Calculated properties

Calculations on Si at the Al position paired with Sc at the Al position (SiAl–ScAl) in wurtzite AlN in P6₃mc (charge +1, atom: Si with 4 N at 1.75 to 1.78 Å, part of the defect) with r2SCAN ΔSCF (remark: such values missed their lab check; the frozen core may make Si's shifts 10 to 20% too large) yield a ΔEB(Si 2p) relative to Si_Al (q = +1) of -0.13 eV, a Si 2p initial-state CLS vs. Si_Al (q = +1) of -0.12 eV and a final-state contribution to the Si 2p core-level shift relative to Si on the Al site in charge state +1 of -0.01 eV. Calculations on a Si atom (bonded to 2 N at 1.79 to 1.82 Å, 1 Si at 2.33 Å and 1 Ga at 2.40 Å; 1.1 Å from the defect's centre; 1.6 Å into the amorphous Si3N4 from the interface at the metal face (0001) of Al0.25Ga0.75N) at an N vacancy (charge -1; 1.2 Å into the amorphous Si3N4 from the interface at the metal face (0001) of Al0.25Ga0.75N) in a stack of Si₃N₄/Al₀.₂₅Ga₀.₇₅N system (polar Al₀.₂₅Ga₀.₇₅N orientations) with HSE06 ΔSCF (remark: atoms' shifts narrowly missed their lab check; one small model of the interface; the frozen core made Si's shifts 12% too large in test molecules) yield a change in the same atom's Si 2p binding energy on introducing the defect of -1.57 eV.